Computed values

We ran r²SCAN+rVV10 on one tungsten atom on free-standing graphene with a double vacancy whose 4 edge atoms are replaced by nitrogen (relaxed adsorption geometry) (remark: the spin state depends on the k-mesh) and found that its atomic moment of tungsten by Hirshfeld analysis is 2.02 μB and its total magnetic moment is 2 μB. When SiCl(NCO)⁺ formation from gas-phase SiCl₂(NCO) (e⁻ + SiCl₂(NCO) → SiCl(NCO)⁺ + Cl + 2e⁻) is calculated with B2GP-PLYP-D3(BJ)//ωB97X-D3(BJ) (remark: not checked against measurements), the thermochemical threshold at 0 K is 12.13 eV.